First-principles data

otherwise clean GaP(110), reaction Cl* + H* → HCl(g) (recombinative desorption) at two top atoms that face each other across a trough (Ga-Cl and P-H), 1.25 nm² cell; transition-state theory on rev-vdW-DF2//r2SCAN+rVV10 (remark: r2SCAN+rVV10 missed its lab check on barriers; the products lie above the transition state; the saddle may be that of another motion); base-10 logarithm of the rate constant in s⁻¹ for crossing the activation barrier at 400 °C 6.6; base-10 logarithm of the rate constant in s⁻¹ for crossing the activation barrier at 550 °C 7.9; base-10 logarithm of the rate constant in s⁻¹ for crossing the activation barrier at 700 °C 8.8
amorphous 1:4:1 indium-gallium-zinc oxide, O vacancy with one H 3.0 Å away (charge 0; as a hydroxyl; the missing O was bonded to 1 In and 2 Ga; the metals nearest to the vacant site are Ga at 1.4 Å, In at 1.7 Å, Ga at 1.7 Å, Ga at 3.3 Å and Ga at 3.4 Å); HSE06 (remark: not checked against measurements; a learned potential made the glass; it may ionize in a larger cell); ΔE vs. the mean of the q+1 and q−1 charge states (state q never stable if ΔE > 0) -0.61 eV